{"compound": "Zr₈O₂N₃", "space_group": "C2/m", "method": "Boltzmann equation in r²SCAN", "share of the lattice thermal conductivity that is tunnelling between modes at 300 K by the Boltzmann equation in r2SCAN [%]": 1.00, "mean width of the phonons, as a share of their frequency, at 300 K by the Boltzmann equation in r2SCAN [%]": 0.50}
{"compound": "La₂BaO₄", "space_group": "Fd3̄m", "method": "Boltzmann equation in r²SCAN", "share of the lattice thermal conductivity that is tunnelling between modes at 300 K by the Boltzmann equation in r2SCAN [%]": 5.73, "ratio of the best direction's lattice thermal conductivity to the worst's at 300 K by the Boltzmann equation in r2SCAN": 1.00, "lattice thermal conductivity in its worst direction at 300 K by the Boltzmann equation in r2SCAN [W/(m K)]": 7.05, "mean width of the phonons, as a share of their frequency, at 300 K by the Boltzmann equation in r2SCAN [%]": 2.87, "mean lattice thermal conductivity at 300 K by the Boltzmann equation in r2SCAN [W/(m K)]": 7.05}
{"compound": "Ga₂Si₄O₁₁", "space_group": "P1", "method": "Boltzmann equation in r²SCAN+rVV10", "share of the lattice thermal conductivity that is tunnelling between modes at 300 K by the Boltzmann equation in r2SCAN [%]": 8.00, "ratio of the best direction's lattice thermal conductivity to the worst's at 300 K by the Boltzmann equation in r2SCAN": 7.22, "lattice thermal conductivity in its worst direction at 300 K by the Boltzmann equation in r2SCAN [W/(m K)]": 1.39, "mean width of the phonons, as a share of their frequency, at 300 K by the Boltzmann equation in r2SCAN [%]": 2.40, "mean lattice thermal conductivity in r2SCAN with dispersion forces at 300 K [W/(m K)]": 6.51}
{"compound": "AlMg₂CuSe₄", "space_group": "I4̄2m", "method": "Boltzmann equation in r²SCAN", "share of the lattice thermal conductivity that is tunnelling between modes at 300 K by the Boltzmann equation in r2SCAN [%]": 2.42, "ratio of the best direction's lattice thermal conductivity to the worst's at 300 K by the Boltzmann equation in r2SCAN": 1.04, "lattice thermal conductivity in its worst direction at 300 K by the Boltzmann equation in r2SCAN [W/(m K)]": 5.42, "mean width of the phonons, as a share of their frequency, at 300 K by the Boltzmann equation in r2SCAN [%]": 1.82, "mean lattice thermal conductivity in r2SCAN at 300 K [W/(m K)]": 5.5}
{"compound": "Zr₇Sr₂O₁₆", "space_group": "R3̄", "method": "Boltzmann equation in r²SCAN", "share of the lattice thermal conductivity that is tunnelling between modes at 300 K by the Boltzmann equation in r2SCAN [%]": 11.93, "ratio of the best direction's lattice thermal conductivity to the worst's at 300 K by the Boltzmann equation in r2SCAN": 1.18, "lattice thermal conductivity in its worst direction at 300 K by the Boltzmann equation in r2SCAN [W/(m K)]": 5.67, "mean width of the phonons, as a share of their frequency, at 300 K by the Boltzmann equation in r2SCAN [%]": 2.32, "mean lattice thermal conductivity at 300 K by the Boltzmann equation in r2SCAN [W/(m K)]": 6.02, "mean lattice thermal conductivity in r2SCAN at 300 K in grains of 20 nm [W/(m K)]": 2.67}
{"compound": "BiIn₂P", "space_group": "I4̄2d", "method": "Boltzmann equation in r²SCAN+rVV10", "share of the lattice thermal conductivity that is tunnelling between modes at 300 K by the Boltzmann equation in r2SCAN [%]": 1.32, "mean width of the phonons, as a share of their frequency, at 300 K by the Boltzmann equation in r2SCAN [%]": 0.84}
{"compound": "AsSe2", "space_group": "C2", "method": "Boltzmann equation in r²SCAN+D4", "share of the lattice thermal conductivity that is tunnelling between modes at 300 K by the Boltzmann equation in r2SCAN [%]": 12.66, "mean lattice thermal conductivity at 300 K by the Boltzmann equation in r2SCAN [W/(m K)]": 0.86, "mean width of the phonons, as a share of their frequency, in r2SCAN with dispersion forces at 300 K [%]": 2.6, "lattice thermal conductivity in its worst direction at 300 K by the Boltzmann equation in r2SCAN [W/(m K)]": 0.24, "ratio of the lattice thermal conductivity in r2SCAN with dispersion forces at 300 K in the best direction to that in the worst": 5.25}
{"compound": "Ag2HgGeTe4", "space_group": "I-4", "method": "Boltzmann equation in r²SCAN+rVV10", "share of the lattice thermal conductivity that is tunnelling between modes at 300 K by the Boltzmann equation in r2SCAN [%]": 24.34, "ratio of the best direction's lattice thermal conductivity to the worst's at 300 K by the Boltzmann equation in r2SCAN": 1.43, "lattice thermal conductivity in its worst direction at 300 K by the Boltzmann equation in r2SCAN [W/(m K)]": 0.32, "mean width of the phonons, as a share of their frequency, at 300 K by the Boltzmann equation in r2SCAN [%]": 7.26, "mean lattice thermal conductivity in r2SCAN with dispersion forces at 300 K [W/(m K)]": 0.40}
{"compound": "Al₂YErO₆", "space_group": "Pmc2₁", "method": "Boltzmann equation in r²SCAN", "share of the lattice thermal conductivity that is tunnelling between modes at 300 K by the Boltzmann equation in r2SCAN [%]": 6.00, "ratio of the best direction's lattice thermal conductivity to the worst's at 300 K by the Boltzmann equation in r2SCAN": 1.17, "lattice thermal conductivity in its worst direction at 300 K by the Boltzmann equation in r2SCAN [W/(m K)]": 8.46, "mean width of the phonons, as a share of their frequency, at 300 K by the Boltzmann equation in r2SCAN [%]": 1.50, "mean lattice thermal conductivity in r2SCAN at 300 K [W/(m K)]": 9.3}
{"compound": "chalcopyrite AlLiTe₂", "method": "Boltzmann equation in r²SCAN+rVV10", "share of the lattice thermal conductivity that is tunnelling between modes at 300 K by the Boltzmann equation in r2SCAN [%]": 1.51, "ratio of the best direction's lattice thermal conductivity to the worst's at 300 K by the Boltzmann equation in r2SCAN": 1.35, "lattice thermal conductivity in its worst direction at 300 K by the Boltzmann equation in r2SCAN [W/(m K)]": 5.65, "mean width of the phonons, as a share of their frequency, at 300 K by the Boltzmann equation in r2SCAN [%]": 1.03, "mean lattice thermal conductivity in r2SCAN with dispersion forces at 300 K [W/(m K)]": 6.3}
{"compound": "MgNa₆Br₈", "space_group": "Fm3̄m", "method": "Boltzmann equation in r²SCAN", "share of the lattice thermal conductivity that is tunnelling between modes at 300 K by the Boltzmann equation in r2SCAN [%]": 19.86, "ratio of the best direction's lattice thermal conductivity to the worst's at 300 K by the Boltzmann equation in r2SCAN": 1.00, "lattice thermal conductivity in its worst direction at 300 K by the Boltzmann equation in r2SCAN [W/(m K)]": 0.95, "mean width of the phonons, as a share of their frequency, at 300 K by the Boltzmann equation in r2SCAN [%]": 7.49, "mean lattice thermal conductivity at 300 K by the Boltzmann equation in r2SCAN [W/(m K)]": 0.95, "mean lattice thermal conductivity in r2SCAN at 300 K in grains of 20 nm [W/(m K)]": 0.662}
{"compound": "ZnBaO₂", "space_group": "P3₁21", "method": "Boltzmann equation in r²SCAN", "share of the lattice thermal conductivity that is tunnelling between modes at 300 K by the Boltzmann equation in r2SCAN [%]": 9.33, "ratio of the best direction's lattice thermal conductivity to the worst's at 300 K by the Boltzmann equation in r2SCAN": 1.15, "lattice thermal conductivity in r2SCAN at 300 K in the worst direction [W/(m K)]": 2.74, "mean width of the phonons, as a share of their frequency, at 300 K by the Boltzmann equation in r2SCAN [%]": 3.16, "mean lattice thermal conductivity at 300 K by the Boltzmann equation in r2SCAN [W/(m K)]": 2.88}
{"compound": "Zn₄SeS₃", "space_group": "P4̄3m", "method": "Boltzmann equation in r²SCAN", "share of the lattice thermal conductivity that is tunnelling between modes at 300 K by the Boltzmann equation in r2SCAN [%]": 1.00, "ratio of the best direction's lattice thermal conductivity to the worst's at 300 K by the Boltzmann equation in r2SCAN": 1.00, "lattice thermal conductivity in its worst direction at 300 K by the Boltzmann equation in r2SCAN [W/(m K)]": 21.05, "mean width of the phonons, as a share of their frequency, at 300 K by the Boltzmann equation in r2SCAN [%]": 1.50, "mean lattice thermal conductivity at 300 K by the Boltzmann equation in r2SCAN [W/(m K)]": 21.05, "mean lattice thermal conductivity in r2SCAN at 300 K in grains of 20 nm [W/(m K)]": 3.34}
{"compound": "Si₃As₄", "space_group": "P4̄3m", "method": "Boltzmann equation in r²SCAN+rVV10", "share of the lattice thermal conductivity that is tunnelling between modes at 300 K by the Boltzmann equation in r2SCAN [%]": 0.59, "ratio of the best direction's lattice thermal conductivity to the worst's at 300 K by the Boltzmann equation in r2SCAN": 1.00, "lattice thermal conductivity in its worst direction at 300 K by the Boltzmann equation in r2SCAN [W/(m K)]": 20.46, "mean width of the phonons, as a share of their frequency, at 300 K by the Boltzmann equation in r2SCAN [%]": 0.44, "mean lattice thermal conductivity at 300 K by the Boltzmann equation in r2SCAN [W/(m K)]": 20.46}
{"compound": "zircon-type ZrSiO₄", "method": "Boltzmann equation in r²SCAN", "share of the lattice thermal conductivity that is tunnelling between modes at 300 K by the Boltzmann equation in r2SCAN [%]": 2.00, "ratio of the best direction's lattice thermal conductivity to the worst's at 300 K by the Boltzmann equation in r2SCAN": 1.20, "lattice thermal conductivity in its worst direction at 300 K by the Boltzmann equation in r2SCAN [W/(m K)]": 20.21, "mean width of the phonons, as a share of their frequency, at 300 K by the Boltzmann equation in r2SCAN [%]": 0.90, "mean lattice thermal conductivity at 300 K by the Boltzmann equation in r2SCAN [W/(m K)]": 21.53, "mean lattice thermal conductivity in r2SCAN at 300 K in grains of 20 nm [W/(m K)]": 7.39, "expt.": "thermal conductivity = 5.1 W/(m K) (zircon, 298 K)"}
{"compound": "BaZn2(AsO4)2", "space_group": "P21/c", "method": "Boltzmann equation in r²SCAN", "share of the lattice thermal conductivity that is tunnelling between modes at 300 K by the Boltzmann equation in r2SCAN [%]": 29.85, "ratio of the best direction's lattice thermal conductivity to the worst's at 300 K by the Boltzmann equation in r2SCAN": 1.27, "mean width of the phonons, as a share of their frequency, at 300 K by the Boltzmann equation in r2SCAN [%]": 4.33}
{"compound": "Sn₂Te₃", "space_group": "R3̄m", "method": "Boltzmann equation in r²SCAN+rVV10", "share of the lattice thermal conductivity that is tunnelling between modes at 300 K by the Boltzmann equation in r2SCAN [%]": 5.00, "mean width of the phonons, as a share of their frequency, in r2SCAN with dispersion forces at 300 K [%]": 2.1}
{"compound": "Ti5Al2CN2", "space_group": "R-3m", "method": "Boltzmann equation in r²SCAN", "share of the lattice thermal conductivity that is tunnelling between modes at 300 K by the Boltzmann equation in r2SCAN [%]": 0.83, "mean width of the phonons, as a share of their frequency, at 300 K by the Boltzmann equation in r2SCAN [%]": 0.47}
{"compound": "Si2Se", "space_group": "Cmcm", "method": "Boltzmann equation in r²SCAN+D4", "share of the lattice thermal conductivity that is tunnelling between modes at 300 K by the Boltzmann equation in r2SCAN [%]": 0.00, "mean width of the phonons, as a share of their frequency, in r2SCAN with dispersion forces at 300 K [%]": 0.6}
{"compound": "Sc₂SiS", "space_group": "Cmcm", "method": "Boltzmann equation in r²SCAN", "share of the lattice thermal conductivity that is tunnelling between modes at 300 K by the Boltzmann equation in r2SCAN [%]": 1.39, "mean width of the phonons, as a share of their frequency, at 300 K by the Boltzmann equation in r2SCAN [%]": 0.61}
{"compound": "BaLi₂SiTe₄", "space_group": "I4̄2m", "method": "Boltzmann equation in r²SCAN", "share of the lattice thermal conductivity that is tunnelling between modes at 300 K by the Boltzmann equation in r2SCAN [%]": 3.74, "ratio of the best direction's lattice thermal conductivity to the worst's at 300 K by the Boltzmann equation in r2SCAN": 1.31, "lattice thermal conductivity in its worst direction at 300 K by the Boltzmann equation in r2SCAN [W/(m K)]": 1.60, "mean width of the phonons, as a share of their frequency, at 300 K by the Boltzmann equation in r2SCAN [%]": 2.55, "mean lattice thermal conductivity at 300 K by the Boltzmann equation in r2SCAN [W/(m K)]": 1.93}
{"compound": "BaY2F8", "space_group": "C2/m", "method": "Boltzmann equation in r²SCAN", "share of the lattice thermal conductivity that is tunnelling between modes at 300 K by the Boltzmann equation in r2SCAN [%]": 16.00, "ratio of the best direction's lattice thermal conductivity to the worst's at 300 K by the Boltzmann equation in r2SCAN": 1.36, "lattice thermal conductivity in its worst direction at 300 K by the Boltzmann equation in r2SCAN [W/(m K)]": 2.49, "mean width of the phonons, as a share of their frequency, at 300 K by the Boltzmann equation in r2SCAN [%]": 3.50, "mean lattice thermal conductivity in r2SCAN at 300 K [W/(m K)]": 2.85, "expt.": "thermal conductivity = 3.5 W/(m K) (monoclinic, 300 K)"}
{"compound": "La6Ge3N2", "space_group": "I4/mmm", "method": "Boltzmann equation in r²SCAN", "share of the lattice thermal conductivity that is tunnelling between modes at 300 K by the Boltzmann equation in r2SCAN [%]": 14.74, "mean width of the phonons, as a share of their frequency, in r2SCAN at 300 K [%]": 4.5}
{"compound": "Ca₅Sb₂Te₂", "space_group": "Cmce", "method": "Boltzmann equation in r²SCAN", "share of the lattice thermal conductivity that is tunnelling between modes at 300 K by the Boltzmann equation in r2SCAN [%]": 20.91, "ratio of the best direction's lattice thermal conductivity to the worst's at 300 K by the Boltzmann equation in r2SCAN": 1.20, "lattice thermal conductivity in its worst direction at 300 K by the Boltzmann equation in r2SCAN [W/(m K)]": 0.83, "mean width of the phonons, as a share of their frequency, at 300 K by the Boltzmann equation in r2SCAN [%]": 3.41, "mean lattice thermal conductivity at 300 K by the Boltzmann equation in r2SCAN [W/(m K)]": 0.94, "mean lattice thermal conductivity in r2SCAN at 300 K in grains of 20 nm [W/(m K)]": 0.61}
{"compound": "hexagonal La₂O₂S", "space_group": "P3̄m1", "method": "Boltzmann equation in r²SCAN", "share of the lattice thermal conductivity that is tunnelling between modes at 300 K by the Boltzmann equation in r2SCAN [%]": 1.21, "ratio of the best direction's lattice thermal conductivity to the worst's at 300 K by the Boltzmann equation in r2SCAN": 1.36, "lattice thermal conductivity in r2SCAN at 300 K in the worst direction [W/(m K)]": 8.60, "mean width of the phonons, as a share of their frequency, at 300 K by the Boltzmann equation in r2SCAN [%]": 1.70, "mean lattice thermal conductivity at 300 K by the Boltzmann equation in r2SCAN [W/(m K)]": 10.66, "expt.": "thermal conductivity = 0.05 W/(cm K) (hexagonal, single crystal)"}
{"compound": "InRb₂Ge₄As₇", "space_group": "Cm", "method": "Boltzmann equation in r²SCAN+rVV10", "share of the lattice thermal conductivity that is tunnelling between modes at 300 K by the Boltzmann equation in r2SCAN [%]": 4.24, "mean width of the phonons, as a share of their frequency, at 300 K by the Boltzmann equation in r2SCAN [%]": 1.27}
{"compound": "AlSiS", "space_group": "R3̄m", "method": "Boltzmann equation in r²SCAN+rVV10", "share of the lattice thermal conductivity that is tunnelling between modes at 300 K by the Boltzmann equation in r2SCAN [%]": 0.30, "ratio of the best direction's lattice thermal conductivity to the worst's at 300 K by the Boltzmann equation in r2SCAN": 12.68, "lattice thermal conductivity in its worst direction at 300 K by the Boltzmann equation in r2SCAN [W/(m K)]": 3.30, "mean width of the phonons, as a share of their frequency, at 300 K by the Boltzmann equation in r2SCAN [%]": 0.52, "mean lattice thermal conductivity at 300 K by the Boltzmann equation in r2SCAN [W/(m K)]": 29.01}
{"compound": "ZrS₂", "space_group": "P3̄m1", "method": "Boltzmann equation in r²SCAN+rVV10", "share of the lattice thermal conductivity that is tunnelling between modes at 300 K by the Boltzmann equation in r2SCAN [%]": 1.00, "ratio of the best direction's lattice thermal conductivity to the worst's at 300 K by the Boltzmann equation in r2SCAN": 4.83, "lattice thermal conductivity in its worst direction at 300 K by the Boltzmann equation in r2SCAN [W/(m K)]": 3.46, "mean width of the phonons, as a share of their frequency, at 300 K by the Boltzmann equation in r2SCAN [%]": 3.80, "mean lattice thermal conductivity at 300 K by the Boltzmann equation in r2SCAN [W/(m K)]": 12.29, "expt.": "thermal conductivity = 2.22 W/(m K)"}
{"compound": "GaMg₂AsN₄", "space_group": "Pmn2₁", "method": "Boltzmann equation in r²SCAN", "share of the lattice thermal conductivity that is tunnelling between modes at 300 K by the Boltzmann equation in r2SCAN [%]": 0.38, "ratio of the best direction's lattice thermal conductivity to the worst's at 300 K by the Boltzmann equation in r2SCAN": 1.46, "lattice thermal conductivity in its worst direction at 300 K by the Boltzmann equation in r2SCAN [W/(m K)]": 45.55, "mean width of the phonons, as a share of their frequency, at 300 K by the Boltzmann equation in r2SCAN [%]": 0.52, "mean lattice thermal conductivity at 300 K by the Boltzmann equation in r2SCAN [W/(m K)]": 59.09, "mean lattice thermal conductivity in r2SCAN at 300 K in grains of 20 nm [W/(m K)]": 9.16}
{"compound": "Ga₂Pb₂Ca₃SiO₁₂", "space_group": "I4₁/acd", "method": "Boltzmann equation in r²SCAN", "share of the lattice thermal conductivity that is tunnelling between modes at 300 K by the Boltzmann equation in r2SCAN [%]": 18.04, "ratio of the best direction's lattice thermal conductivity to the worst's at 300 K by the Boltzmann equation in r2SCAN": 1.20, "lattice thermal conductivity in its worst direction at 300 K by the Boltzmann equation in r2SCAN [W/(m K)]": 3.51, "mean width of the phonons, as a share of their frequency, at 300 K by the Boltzmann equation in r2SCAN [%]": 1.64, "mean lattice thermal conductivity in r2SCAN at 300 K [W/(m K)]": 3.74}
{"compound": "Hg2ZnTe3", "space_group": "Cc", "method": "Boltzmann equation in r²SCAN+rVV10", "share of the lattice thermal conductivity that is tunnelling between modes at 300 K by the Boltzmann equation in r2SCAN [%]": 17.72, "ratio of the best direction's lattice thermal conductivity to the worst's at 300 K by the Boltzmann equation in r2SCAN": 1.36, "lattice thermal conductivity in its worst direction at 300 K by the Boltzmann equation in r2SCAN [W/(m K)]": 0.47, "mean width of the phonons, as a share of their frequency, at 300 K by the Boltzmann equation in r2SCAN [%]": 6.33, "mean lattice thermal conductivity at 300 K by the Boltzmann equation in r2SCAN [W/(m K)]": 0.57}
{"compound": "ScLa₃O₆", "space_group": "R3̄", "method": "Boltzmann equation in r²SCAN", "share of the lattice thermal conductivity that is tunnelling between modes at 300 K by the Boltzmann equation in r2SCAN [%]": 7.85, "ratio of the best direction's lattice thermal conductivity to the worst's at 300 K by the Boltzmann equation in r2SCAN": 1.14, "lattice thermal conductivity in r2SCAN at 300 K in the worst direction [W/(m K)]": 4.91, "mean width of the phonons, as a share of their frequency, at 300 K by the Boltzmann equation in r2SCAN [%]": 2.72, "mean lattice thermal conductivity at 300 K by the Boltzmann equation in r2SCAN [W/(m K)]": 5.35}